We ran harmonic phonons (r2SCAN+U, with PBEsol+U's Born charges) on O9Sr2V3 (Cc, No. 9) and found that its lowest optical phonon frequency at Γ from r2SCAN+U (negative if imaginary) is 36 cm⁻¹, its r2SCAN+U wavenumber of the highest optical mode at Γ excluding the non-analytical term is 974 cm⁻¹, its minimum phonon frequency over cell-doubling q-points calculated with r2SCAN+U (negative values indicate imaginary modes) is 14 cm⁻¹, its lowest phonon frequency ω_min in r2SCAN+U (negative if imaginary, otherwise set to 0) is 0 cm⁻¹, its phonon ω_max (r2SCAN+U) is 979 cm⁻¹ and its mean phonon wavenumber at the r²SCAN+U level is 375 cm⁻¹.